## Nb3GeC (Cmcm, no. 63)
r²SCAN results
mass density: 8.17 g/cm3
E_hull (compound itself excluded from the hull): -16 meV/atom
cohesive energy Ec: 6.79 eV/atom
density of states at the Fermi level: 0.45 per eV per atom

## barium dihydroxide (P21/c, no. 14)
r2SCAN+rVV10 results
mass density: 4.68 g/cm3
E_hull (compound itself excluded from the hull): -73 meV/atom
cohesive energy Ec: 4.50 eV/atom
lab value: density = 4.495 g/cm³ (monoclinic)

## Ti2Si2O7 (C2/m, no. 12)
r²SCAN results
mass density: 3.61 g/cm3
E_hull (compound itself excluded from the hull): 37 meV/atom
cohesive energy Ec: 6.54 eV/atom

## BaH2O (Pnma, no. 62)
r²SCAN results
mass density: 4.60 g/cm3
E_hull (compound itself excluded from the hull): -15 meV/atom
cohesive energy Ec: 3.85 eV/atom

## Au2TeSe2 (C2/m)
r2SCAN+rVV10 results
mass density: 9.89 g/cm3
E_hull (compound itself excluded from the hull): 191 meV/atom
cohesive energy Ec: 3.01 eV/atom
density of states at the Fermi level: 0.50 per eV per atom

## NiHf3N (Cmcm, no. 63)
r²SCAN results
mass density: 13.06 g/cm3
E_hull (compound itself excluded from the hull): -42 meV/atom
cohesive energy Ec: 6.79 eV/atom
density of states at the Fermi level: 0.41 per eV per atom

## SnHf2Sc (Cmcm, no. 63)
r²SCAN results
mass density: 9.28 g/cm3
E_hull (compound itself excluded from the hull): -23 meV/atom
cohesive energy Ec: 5.46 eV/atom
density of states at the Fermi level: 0.53 per eV per atom

## InCd2Sr (Amm2, no. 38)
r²SCAN results
mass density: 6.56 g/cm3
E_hull (compound itself excluded from the hull): 20 meV/atom
cohesive energy Ec: 1.98 eV/atom
density of states at the Fermi level: 0.39 per eV per atom

## Ho4SeS2 (R-3m, no. 166)
r²SCAN results
mass density: 8.13 g/cm3
E_hull (compound itself excluded from the hull): 4 meV/atom
density of states at the Fermi level: 0.34 per eV per atom

## AuPd4Mg3 (Pmmm, no. 47)
r²SCAN results
mass density: 9.15 g/cm3
E_hull (compound itself excluded from the hull): 2 meV/atom
cohesive energy Ec: 3.76 eV/atom
density of states at the Fermi level: 0.21 per eV per atom

## bismuth titanate niobate (P21, no. 4)
r2SCAN+rVV10 results
mass density: 8.29 g/cm3
E_hull (compound itself excluded from the hull): -8 meV/atom
cohesive energy Ec: 5.46 eV/atom

## Ba3SbBO3 (P63/mmc, no. 194)
r2SCAN+rVV10 results
mass density: 5.04 g/cm3
E_hull (compound itself excluded from the hull): -47 meV/atom
cohesive energy Ec: 5.61 eV/atom

## Zn4Sr2Ba (Immm, no. 71)
r²SCAN results
mass density: 4.52 g/cm3
E_hull (compound itself excluded from the hull): 24 meV/atom
cohesive energy Ec: 1.84 eV/atom
density of states at the Fermi level: 0.83 per eV per atom

## AlSb (F-43m)
r²SCAN results
mass density: 4.19 g/cm3
E_hull (compound itself excluded from the hull): -270 meV/atom
cohesive energy Ec: 3.34 eV/atom
lab value: density = 4.26 g/cm³ (cubic, 298 K), cohesive energy = 694 kJ/mol (zincblende, 298 K, atomization enthalpy from thermochemical data)

## gallium orthophosphate (I-4, no. 82)
r²SCAN results
mass density: 3.07 g/cm3
E_hull (compound itself excluded from the hull): 7 meV/atom
cohesive energy Ec: 5.21 eV/atom
lab value: GaPO4 (trigonal (quartz form), P3121): density = 3.54 g/cm³ (X-ray density)

## Al9Ni3Er (R32, no. 155)
r²SCAN results
mass density: 4.75 g/cm3
E_hull (compound itself excluded from the hull): -26 meV/atom
density of states at the Fermi level: 0.17 per eV per atom